Task: estimate the optB88-vdW result for Cd replacing Al (site 2 of 2) in InGaAl2P4 (space group #82) (on 1 of 10 sublattice sites) (remark: doubtful: it includes the strain energy of another functional's geometry).
Answer: energy of substitution 2.28 eV